1. W2CCl2 (space group #164): HSE06 calculated least direct gap 1.13 eV
2. SrGeP2 (space group #33): HSE06 calculated least direct gap 2.28 eV
3. LiSrGaN2 (space group P3m1): HSE06 calculated least direct gap 1.62 eV
4. BiTaO3Se (space group P21/m): HSE06 calculated least direct gap 2.06 eV
5. zircon-type scandium orthoarsenate: HSE06 calculated least direct gap 6.09 eV, density 4.42 g/cm³
6. bismuth oxytelluride (space group #139): HSE06 calculated least direct gap 1.72 eV, calculated band gap with spin-orbit coupling 0.10 eV
7. Y2Mg2S5 (space group #63): HSE06 calculated least direct gap 2.95 eV
8. YBiS3 (space group Pnma): HSE06 calculated least direct gap 2.35 eV
9. TlLaSe2 (space group #164): HSE06 calculated least direct gap 2.51 eV, density 6.32 g/cm³
10. CsYZnTe3 (space group #63): HSE06 calculated least direct gap 2.18 eV
11. BaSn2As2 (space group P-3m1): HSE06 calculated least direct gap 0.19 eV, density 5.52 g/cm³
12. Li2SeCl6 (space group #136): HSE06 calculated least direct gap 3.30 eV